Calculated properties

formula & case & method & remark & In 1s BE shift (initial state only) vs. mean In BE of the defect-free film [eV] & defect-induced initial-state shift in the In 1s binding energy of the same atom [eV] \\
\hline
amorphous form of InGaZnO$_{4}$ & In atom (neighbours O at 2.01, 2.10 and 2.15 Å; H at 1.78 Å; nearest metal Ga at 3.17 Å; 1.78 Å from the defect) at an O vacancy holding two H (charge 0; as two H on metals; the missing O was bonded to 3 In and 1 Zn; nearest metals In at 2.1 Å, In at 2.3 Å, Zn at 2.3 Å, In at 2.4 Å and Zn at 2.9 Å) & r²SCAN & not checked against measurements; a learned potential made the glass; includes a lasting rearrangement of the glass; with the core hole its sign may differ & 0.30 & 0.38 \\